Within LAK on r2SCAN geometries, an O atom (bonded to 1 In, 1 Ga and 2 Zn at 1.84 to 2.64 Å) in amorphous In-Ga-Zn oxide (In:Ga:Zn = 2:1:1) (defect-free, quenched sample 4) (remark: such values missed their lab check; a learned potential made the glass) is found to have a ¹⁷O C_Q of -4.03 MHz.
An O atom (bonded to 1 In and 3 Ga; 3.68 Å from the defect) at an O vacancy holding one H (charge -1; as H on metal; the missing O was bonded to 1 In, 1 Ga and 1 Zn; nearest metals Zn at 1.5 Å, Ga at 2.0 Å, In at 2.8 Å, In at 3.2 Å and Ga at 3.3 Å) in amorphous InGaZnO4 (cooled at 270 K/ps) was studied in HSE06 on r2SCAN geometries (remark: such values missed their lab check; a learned potential made the glass; it may ionize in a larger cell; metals trap two of the electrons, and in HSE06 such forms are almost never as stable as charge +1), where its ¹⁷O C_Q equals 2.11 MHz.
Within HSE06 on r2SCAN geometries, an O atom (bonded to 1 In, 2 Ga and 1 Zn; 3.32 Å from the defect) at interstitial H (charge -1; as a hydroxyl; nearest metals Ga at 2.5 Å, Ga at 2.6 Å, Ga at 2.6 Å, Ga at 2.6 Å and In at 2.6 Å) in amorphous 1:2:1 indium-gallium-zinc oxide (remark: such values missed their lab check; a learned potential made the glass; metals trap two of the electrons, and in HSE06 such forms are almost never as stable as charge +1) is found to have a ¹⁷O C_Q of 2.16 MHz.
Within LAK on r2SCAN geometries, an O atom (bonded to 1 In and 2 Ga; 3.86 Å from the defect) at an O vacancy (charge +2; the missing O was bonded to 3 In and 1 Ga; nearest metals In at 2.2 Å, Ga at 2.3 Å, In at 2.3 Å, In at 2.8 Å and Ga at 3.1 Å) in amorphous indium gallium oxide with an atomic In:Ga ratio of 3:1 (remark: such values missed their lab check; a learned potential made the glass) is found to have a ¹⁷O C_Q of 5.21 MHz.
Within HSE06 on r2SCAN geometries, an O atom (bonded to 1 In, 1 Ga and 1 Zn; 1.95 Å from the defect) at interstitial H (charge +1; as a hydroxyl; nearest metals Ga at 2.3 Å, Zn at 2.4 Å, Ga at 2.7 Å, Zn at 2.9 Å and Ga at 3.6 Å) in amorphous In-Ga-Zn oxide (In:Ga:Zn = 1:1:2) (remark: such values missed their lab check; a learned potential made the glass) is found to have a ¹⁷O C_Q of -3.89 MHz.
Within HSE06 on r2SCAN geometries, an O atom (bonded to 2 In and 1 Ga; 3.51 Å from the defect) at interstitial H (charge +1; as a hydroxyl; nearest metals In at 2.7 Å, In at 2.7 Å, Ga at 2.8 Å, In at 2.8 Å and In at 2.9 Å) in amorphous indium gallium oxide with an atomic In:Ga ratio of 1:1 (remark: such values missed their lab check; a learned potential made the glass; includes a lasting rearrangement of the glass) is found to have a ¹⁷O C_Q of 5.64 MHz.
Within LAK on r2SCAN geometries, an O atom (neighbours Zn at 2.02 Å (which has 4 O), Zn at 2.04 Å (4 O), In at 2.12 Å (5 O), Zn at 2.21 Å (5 O); 2.69 Å from the defect) at an O vacancy (charge +2; the missing O was bonded to 2 In and 1 Zn; nearest metals Zn at 2.1 Å, In at 2.2 Å, In at 2.3 Å, In at 3.3 Å and Zn at 3.5 Å) in amorphous 2:1:3 indium-gallium-zinc oxide (remark: such values missed their lab check; a learned potential made the glass) is found to have a ¹⁷O C_Q of 1.29 MHz and an EFG asymmetry parameter η of 0.34.
An O atom (bonded to 2 In and 1 Ga; to 2 In and 2 Ga without the defect; 2.96 Å from the defect) at interstitial H (charge +1; as a hydroxyl; nearest metals In at 2.4 Å, In at 2.6 Å, Ga at 2.7 Å, In at 3.1 Å and In at 3.3 Å) in amorphous 2:2:1 indium-gallium-zinc oxide was studied in r²SCAN (remark: such values missed their lab check; a learned potential made the glass; includes a lasting rearrangement of the glass), where its ¹⁷O C_Q equals -4.39 MHz and its EFG asymmetry parameter η equals 0.78.
An O atom (bonded to 2 In and 1 Ga at 1.86 to 2.22 Å) in amorphous 3:1:2 indium-gallium-zinc oxide (pristine, quenched model 2) was studied in LAK on r2SCAN geometries (remark: such values missed their lab check; a learned potential made the glass), where its ¹⁷O C_Q equals 4.05 MHz.
Within r²SCAN, an O atom (bonded to 2 Ga and 1 Zn at 1.82 to 2.01 Å) in amorphous 1:3:6 indium-gallium-zinc oxide (pristine, quenched model 3) (remark: such values missed their lab check; a learned potential made the glass) is found to have a ¹⁷O C_Q of 4.77 MHz and an EFG asymmetry parameter η of 0.45.
Within LAK on r2SCAN geometries, an O atom (bonded to 3 Ga; 3.46 Å from the defect) at an O vacancy (charge +2; the missing O was bonded to 3 Ga; nearest metals Ga at 2.0 Å, Ga at 2.2 Å, Ga at 2.3 Å, Ga at 3.2 Å and Ga at 3.9 Å) in amorphous indium gallium oxide with an atomic In:Ga ratio of 1:5 (remark: such values missed their lab check; a learned potential made the glass) is found to have a ¹⁷O C_Q of -4.48 MHz.
Within r²SCAN, an O atom (bonded to 1 In, 1 Ga and 2 Zn; 3.60 Å from the defect) at interstitial H (charge -1; as a hydroxyl; nearest metals In at 2.4 Å, In at 2.5 Å, Ga at 2.9 Å, Ga at 2.9 Å and In at 3.1 Å) in amorphous 4:2:3 indium-gallium-zinc oxide (remark: such values missed their lab check; a learned potential made the glass; it may ionize in a larger cell; metals trap two of the electrons, and in HSE06 such forms are almost never as stable as charge +1; includes a lasting rearrangement of the glass) is found to have a ¹⁷O C_Q of -2.68 MHz and an EFG asymmetry parameter η of 0.29.
Within r²SCAN, an O atom (bonded to 4 In; 2.54 Å from the defect) at interstitial H (charge -1; as H on metal; nearest metals In at 1.9 Å, In at 1.9 Å, In at 2.8 Å, Zn at 3.0 Å and Zn at 3.2 Å) in amorphous 5:1:6 indium-gallium-zinc oxide (remark: such values missed their lab check; a learned potential made the glass; usually not the lowest form at this charge) is found to have a ¹⁷O C_Q of -2.58 MHz and an EFG asymmetry parameter η of 0.36.
An O atom (bonded to 2 In and 2 Zn at 1.97 to 2.18 Å) in amorphous In-Ga-Zn oxide (In:Ga:Zn = 5:1:3) (defect-free, quenched sample 2) was studied in HSE06 on r2SCAN geometries (remark: such values missed their lab check; a learned potential made the glass), where its ¹⁷O C_Q equals 2.62 MHz.
An O atom (bonded to 2 Ga and 1 Zn at 1.84 to 2.06 Å) in amorphous Ga-Zn oxide (Ga:Zn = 1:1) (defect-free, quenched sample 1) was studied in HSE06 on r2SCAN geometries (remark: such values missed their lab check; a learned potential made the glass), where its ¹⁷O C_Q equals 5.83 MHz.